Simulation summary

When the etch step (*O)3Si(OH) + HCl(g) → (*O)3SiCl + H2O(g) (HCl replacing OH) on a-SiO₂, surface OH number density = 4.1 per nm² (site with one Si atom initially bonded to four O atoms (1.59, 1.61, 1.64, 1.65 Å), 1.45 nm² surface cell) is calculated with HSE06-D3(BJ)//r²SCAN+rVV10 (remark: r2SCAN+rVV10 missed its lab check on barriers; a lower path may exist; one patch of a glass that a learned potential made; one site of one small amorphous model; the surface is metastable, as it has a lower form), the forward activation barrier starting from the adsorbed reactant is 1.39 eV, the transition-state energy vs. reactants at infinite separation is 0.90 eV and the reverse barrier from the adsorbed products is 0.65 eV.